crystal	symmetry	case	theory	remark	result
Br2Cs2GeI4Pb	I4/mmm	-	DFT-PBE	doubtful: it includes the strain energy of another functional's geometry	ΔE_mix vs. Fm-3m Cs2PbGeI6 and Fm-3m Cs2PbGeBr6 0.522 meV atom⁻¹
(11-20) wurtzite Si0.5Ge0.5 surface	-	11.9 Å thick hydrogen-passivated film	DFT-PBEsol	doubtful: it includes the strain energy of another functional's geometry	E_surf with the bulk solid and H2 molecules as reference states 0.231 J/m2
ordered Ge0.5Si0.5O2	P-42_1m	Al replacing Si, site fraction 1/4	PBE+D3	-	calculated widest gap in the density of states around E_F 2.473 eV; calculated HOMO-LUMO gap 0.000 eV
CdGaS7Y3	P6_3	-	PET-MAD-S 1.6 (machine-learned potential)	-	bulk modulus K 57 GPa